The (100) surface of TaIr5 (space group Cmmm) (7.7 Å film) was studied in BLYP, where its calculated band gap equals 0.00 eV. Within HSE12, a (100) film of SrMnSi (about 10 Å thick (on the ordered crystal's own axes)) is found to have a calculated band gap of 0.00 eV. Within DFT (PBEsol), Mg2Y2Ag3Au (space group I4mm) is found to have a calculated band gap of 0.00 eV. Sb4As2TeS3 (space group Cm) was studied in r2SCAN+D4, where its calculated band gap equals 0.34 eV. A (001) thin film of AgInSr3 (about 11 Å thick ({110} on the underlying tetragonal axes), with Sn for the outermost In) was studied in hybrid DFT (HSE06), where its calculated band gap equals 0.00 eV. A (001) thin film of AlGaSc (about 8 Å thick (on the ordered crystal's own axes)) was studied in DFT-LDA, where its calculated band gap equals 0.00 eV. LaAu2Ag2 (space group I4/mmm) was studied in DFT-LDA, where its calculated band gap equals 0.00 eV. SiAsS (space group P-1) was studied in HSE03, where its calculated band gap equals 1.81 eV.